TiZrU$_4$ (space group Pmmm) | DFT (r2SCAN) | total magnetic moment per atom: 0.00 μ_B/atom
Rh$_2$MnP (space group Fm$\bar{3}$m) | DFT (r2SCAN) (remark: the magnetic order is undecided) | total magnetic moment per atom: 1.48 μ_B/atom
VLi$_2$S$_2$ (space group P$\bar{3}$m1) | r²SCAN+rVV10 | total magnetic moment per atom: 0.00 μ_B/atom
CoTiH$_3$ (space group Cmcm) | DFT-PBEsol (remark: the magnetic order is undecided) | total magnetic moment per atom: 0.07 μ_B/atom